First-principles data

crystal	space group	case	method	remark	electronic density of states near the Fermi level (within about 0.4 eV) [states/eV per atom]
Ti2HfCN2	P3m1	V substituting for Ti (next to 3 C and 3 N), 12.5% V	DFT (r2SCAN)	-	0.366
hexagonal NaLiBa6N2 (sodium lithium barium nitride)	P-6m2, No. 187	neutral vacant N site, 30 atoms per supercell	WC	-	0.786
tetragonal Si5C	I-4m2, No. 119	N dopant on a C site, substituted fraction x = 1/5	BLYP	-	0.107
rhombohedral intermetallic Ta3W3Al2	R32, No. 155	Si dopant on an Al site, 25% Si-doped	DFT (PBEsol)	doubtful	0.606
cubic intermetallic Na3AgIn2	Fd-3m, No. 227	neutral In self-interstitial, 24 atoms per supercell	DFT (PBEsol)	-	0.345
TiTaSi4	Amm2	neutral Ti-on-Ta antisite, 30-atom cell	DFT (PBEsol)	-	0.382
trigonal TaNbN (tantalum niobium nitride)	P31m, No. 157	-	DFT (r2SCAN)	-	0.374
hexagonal Ag3As (silver arsenide)	P6_3cm, No. 185	-	DFT (LDA)	-	0.247
Ta2Nb3TiC6	Pm	Cl substituting for C (next to 1 Nb, 4 Ta and 1 Ti), 16.7% Cl	DFT (LDA)	-	0.435
BaSn5	P6/mmm	Sr substituting for Ba, 25% Sr	optB88-vdW	doubtful	0.492
monoclinic Sn2PbSi (tin lead silicide)	P2_1/m, No. 11	As dopant on a Pb site, substituted fraction x = 1/8	DFT (r2SCAN)	-	0.139
tetragonal Ba2NbSnO6 (barium niobium tin oxide)	P4/mmm, No. 123	-	DFT (PBEsol)	doubtful	0.208